First-principles data

- Al1 O1 Y3 (Pm-3m), Lu-on-Y substitution, on 1 of 24 sublattice sites: optB88-vdW D(E) averaged from about 0.4 eV below to about 0.4 eV above E_F 0.571 states/eV per atom
- Mo1 N3 Y1 (C2/c): HSE06 hybrid DFT absorption edge at α = 10 μm⁻¹ 3.290 eV, optical reflectivity at a wavelength of 589 nm 23.54 %, n(589 nm) 2.885, k (589 nm) 0.000, n(193 nm) 2.258, k (193 nm) 1.538
- tungsten dioxide (Fm-3m), In-on-W substitution, on 1 of 8 sublattice sites: DFT-LDA (remark: doubtful: it includes the strain energy of another functional's geometry) substitutional energy -1.50 eV
- H5 K3 Pt1 (P4/mbm), Fe-on-Pt substitution, on 1 of 4 sublattice sites: AM05 computed HOMO-LUMO gap 0.386 eV
- Au1 Ba1 Ge1 Zn2 (I4mm), Ag-on-Au substitution, on 1 of 5 sublattice sites: BEEF-vdW D(E) averaged from about 0.4 eV below to about 0.4 eV above E_F 0.404 states/eV per atom
- Ca5 F2 N4 Ta1 (Amm2), neutral N monovacancy (4-fold site), 36-atom host supercell, chemical potentials taken from the elemental phases: PET-MAD-S 1.6 (machine-learned potential) formation enthalpy 3.57 eV
- Ag1 Pd2 Ti2, (100)-oriented film, film thickness ~15 Å, plane indexed on the ordered lattice, Ni replacing the outermost Pd atoms: HSE06 hybrid DFT net spin moment 0.30 μB per atom
- Al3 Ge2 Mn1 Y3 (P-62m): DFT (PBEsol) ΔE_f -0.68 eV/atom
- Ca1 Ni4 O8 (R-3m), P-on-O substitution (site 2 of 2), x_P = 12.5%: LDA+U (remark: doubtful: the cells may differ in a second way, such as a distortion that only some of them made, so their differences needn't come from the stated change) maximum local spin moment 0.936 μB
- (101)-oriented Cu4 Hf1 Y1 surface (P4/mmm), 9.3 Å thick film: r²SCAN+SOC work function φ 4.28 eV
- HfGeSiN4 (I212121), neutral Ge vacancy, 28-atom cell: r2SCAN meta-GGA (remark: doubtful: the cell, or its vacuum, may be too small for this result) computed largest E_g near the Fermi energy 2.298 eV, computed HOMO-LUMO gap 0.331 eV
- Se5 Sn4 Sr1 (C2/m): HSE06 hybrid DFT computed largest E_g near the Fermi energy 0.567 eV, computed HOMO-LUMO gap 0.567 eV
- Nb1 S3 Se1 W1 (Pm), atomically thin sheet, 2L: rev-vdW-DF2 D(E) averaged from about 0.2 eV below to about 0.2 eV above E_F 0.459 states/eV per atom
- (101)-oriented scheelite hafnium germanate surface, 13.2 Å thick film: r²SCAN+rVV10 E_surf 2.05 J m⁻²
- Co5Ag3 (Imm2): EAM (force field) average volume per atom 13.6 Å³/atom
- Au2 Hf1 Ni4 Zr3 (Amm2): DFT (PBEsol) average volume per atom 15.8 Å³/atom
- (010)-oriented Ge1 Mo1 Zr1 surface (Pnma), 3.5 Å thick film: TM (remark: doubtful: it includes the strain energy of another functional's geometry) E_surf 2.47 J m⁻²
- Bi1 Ca1 Fe2 O6 (R3), Mn-on-Fe substitution (site 2 of 2), x_Mn = 25%: r2SCAN meta-GGA D(E) averaged from about 0.4 eV below to about 0.4 eV above E_F 0.155 states/eV per atom, electron spin polarization in an energy window around E_F 30.34 %, M_tot per cell 17 μB, maximum local spin moment 3.849 μB
- Cu1 O14 S2 Sc1 Te2 Y1 (P1): r2SCAN meta-GGA ΔE_f -1.99 eV/atom
- B8 Sc1 V3 (P6/mmm), neutral B monovacancy (site 2 of 2), 48-atom host supercell, chemical potentials taken from the elemental phases: HSE06 hybrid DFT (remark: doubtful: it includes the strain energy of another functional's geometry) formation enthalpy 1.08 eV
- C2 Mo1 N2 Ru2 V5 (C2): r2SCAN meta-GGA density ρ 7.704 g/cm³, avg. NN distance r_NN 2.019 Å, unit-cell parameter a 5.797 Å, b lattice parameter 7.758 Å, cell parameter along the c axis 5.798 Å, cell angle beta (conventional cell) 90.27 deg
- (110)-oriented Pd1 Pt4 Ti5 surface (P4/mmm), 5.9 Å thick film: HSE06 hybrid DFT D(E) averaged from about 0.2 eV below to about 0.2 eV above E_F 0.742 states/eV per atom
- ZrAgAl, (100) film, about 11 Å thick, with Zn for the outermost Ag: HSE06 hybrid DFT work function φ 3.54 eV
- Al2 Fe1 Mn1 (P4/mmm), Ni-on-Fe substitution, on 1 of 8 sublattice sites: GAM (remark: doubtful: the result may owe much to the strain of another method's geometry) M_tot per cell 38.71 μB, maximum local spin moment 3.369 μB
- δ′-niobium nitride, Ba-on-Nb substitution, on 1 of 24 sublattice sites: DFT-LDA D(E) averaged from about 0.4 eV below to about 0.4 eV above E_F 0.262 states/eV per atom
- In1 Ni1 Y1 (P31m), Ti-on-Y substitution, on 1 of 9 sublattice sites: r²SCAN+SOC (remark: doubtful: it includes the strain energy of another functional's geometry) substitutional energy 1.02 eV
- Fe3 Ga1 Ta2 (P63/mmc), Hg-on-Ga substitution, on 1 of 6 sublattice sites: DFT (PBEsol) D(E) averaged from about 0.4 eV below to about 0.4 eV above E_F 0.879 states/eV per atom, electron spin polarization in an energy window around E_F 8.02 %, M_tot per cell 26.17 μB, maximum local spin moment 1.562 μB
- (100)-oriented La1 Rh9 Sc2 surface (C2/m), 12.6 Å thick film: vdW-DF3-opt2 work function φ 4.67 eV
- ScGe2BiSe5 (P3m1): rVV10 D(E) averaged from about 0.4 eV below to about 0.4 eV above E_F 0.256 states/eV per atom
- orthorhombic calcium titanate, P-on-O substitution (5-fold site), on 1 of 24 sublattice sites: HSE06 hybrid DFT unit-cell parameter a 5.619 Å, b lattice parameter 7.572 Å, cell parameter along the c axis 5.496 Å, ⟨d_NN⟩ (dopant site, 2-fold coordination) 2.315 Å, relative change in mean atomic volume 5.531 %
- TaRh2Zn (I4/mmm), (100) surface, 10.2 Å film: BLYP work function φ 4.32 eV
- CoAg3Al3 (R3m), (11-20) surface, 7.1 Å film: DFT (PBEsol) maximum local spin moment 1.445 μB